Computed values

Sc2C3N6 (#12) | r²SCAN | mean Sc-site bond distance (CN = 7): 2.293 Å